Calculated properties

We ran PBEsol on Ga4NP2As (P3m1) and found that its average volume per atom is 18.4 A^3/atom.